1. B20 CoSi, As as a dilute alloying solute: r2SCAN heat of solution of arsenic on the silicon sublattice 0.64 eV, ΔH_sol(As on Si site) at saturation 1.05 eV, misfit volume of substitutional arsenic on the silicon sublattice 3.1 Å3, binding energy between a vacancy and substitutional arsenic on the silicon site 0.34 eV